When Ca4PdAu (C2/c) is calculated with r²SCAN, from the Fermi surface, the average plasma frequency is 2.94 eV.
We ran r²SCAN, from the Fermi surface on Zr2Si (I4/mcm) and found that its average plasma frequency is 3.52 eV.